Calculated properties

a-SiO$_{2}$ with 4.1 surface OH sites per nm², band of the symmetric Si-Cl stretch of Cl bonded to Si (mixed with the skeletal bend at SiH bonded to two Cl and O; one mode per cell) at the reacting site after the step O-H* + SiHCl3 → O-SiHCl2* + HCl, 1.5 nm² per periodic cell by DFT (PBEsol) (remark: not checked against measurements; one small patch, and a learned potential made the glass; the product may have lower forms; less sure, as it couples to atoms that were held; rough, from few k-points) -> IR intensity per cell summed over both in-plane directions 93 km/mol
clean 2×1-reconstructed Si(001) surface, band of the umbrella of SiH3 bonded to Sn (one mode per cell) at the reacting site after the step SiH4(g) → SiH3* + H* (at the two atoms of one dimer (bare Si and bare Sn)), 2.4 nm² per periodic cell by DFT (PBEsol) (remark: not checked against measurements; the product may have lower forms; rough, from few k-points) -> IR intensity per cell summed over both in-plane directions 250 km/mol